DFT results

Within PBE, N_Se in ZnAlInSe4 in I-4 (substitution level 1/20) is found to have a calculated widest band gap in the vicinity of the Fermi level of 1.269 eV and a calculated HOMO-LUMO energy gap ΔE_HL of 0.024 eV.